Calculations on triclinic C<sub>10</sub>H<sub>22</sub>Cl<sub>6</sub>Ga<sub>2</sub>Se<sub>2</sub> (space group P-1) with DFT-HSE06 yield a calculated minimum vertical gap between the valence and conduction bands of 5.59 eV and a calculated energy gap including spin-orbit interaction of 5.57 eV.

With r2SCAN with spin–orbit coupling, we obtain for CrRh4Al3 (space group Pmmm) a MAE/V of 0.086 MJ/m³ and a MAE of 0.058 meV per magnetic atom.

Calculations on half-Heusler MgPtSb (space group F-43m) with DFT-r2SCAN yield a color coordinate L* of 55, a redness (a*) of 36, a CIELAB b* of -4 and a CIELAB chroma C* of 36.

Calculations on monoclinic BaAs<sub>2</sub>F<sub>8</sub> (space group C2/m) with r2SCAN+rVV10 shifted to the HSE06 gap yield a principal index of refraction at λ = 589 nm with vibration direction 26° from c of 1.59, a refractive index n along [010] at λ = 589 nm of 1.63 and a refractive index at 589 nm in a direction 19° from the a axis of 1.69.